DFT results

Formula; Symmetry; System; Functional; Result
Y-Pd-In-Pb compound Y2PdInPb4; P4/mmm; -; GGA-PBEsol; electronic density of states near the Fermi level (within about 0.2 eV) 0.505 states/eV per atom
In2Ag4Cl5Br; P3m1; +1% biaxial strain in the (10-10) plane; SevenNet-0 (machine-learned potential); cell volume per atom 32.3 A^3/atom